tetragonal Co2HfGe2 (I4/mmm) by r2SCAN -> calculated bandgap 0.00 eV